## Ti<sub>8</sub>SrBa<sub>7</sub>O<sub>24</sub> (I4mm, No. 107)
DFT-HSE06 results
optical permittivity ε<sub>opt</sub>: 4.91
lowest Γ-point optical vibrational wavenumber: -110 cm-1
top of the phonon spectrum at Γ with the LO–TO correction applied: 813 cm-1

## SrSCl (Immm, No. 71), (011) surface
r2SCAN+U results
surface energy σ: 0.2 J m-2

## MnFe4 (Fmmm), (110) surface
DFT-r2SCAN results
surface energy σ: 2.3 J m-2

## SnSb<sub>3</sub> (R-3m, No. 166), (10-11) surface
r2SCAN+rVV10 results
surface energy σ: 0.5 J m-2